The reaction O-[C3H9Si]* + HfCp2Cl2 → O-Hf(C5H5)2Cl* + [C3H9Si]Cl (HfCp2Cl2 = dichlorobis(cyclopentadienyl)hafnium) at a full inhibitor layer of (dimethylamino)trimethylsilane (bound by SiMe3(NMe2) + H* → SiC3H9* + C2H7N; 2.8 per nm²), less one molecule per cell, on a-SiO2 slab with 4.1 surface OH per nm² (in-plane cell area 1.45 nm², pressure of the gas 10 Pa) was studied in transition-state theory on r²SCAN+rVV10 (remark: not checked against measurements; a higher saddle may lie on the way; one patch of a glass that a learned potential made; the slab has a lower form; with estimated vibrations), where its log10 of net reaction events per site per second at 150 °C, disregarding competing reactions equals -30.1, its log10 of net reaction events per site per second at 250 °C, disregarding competing reactions equals -24.8 and its log10 of net reaction events per site per second at 350 °C, disregarding competing reactions equals -21.1.